Simulation summary

## reaction Hacac* → acac* + H* on Si-terminated CoSi2(111), Hacac: acetylacetone (enol), acac: acetylacetonate
rev-vdW-DF2 results
remark: this method missed its lab check
intrinsic activation energy of the surface step, from the adsorbed reactant: 0.57 eV
saddle-point energy with respect to the gaseous reactant: -0.31 eV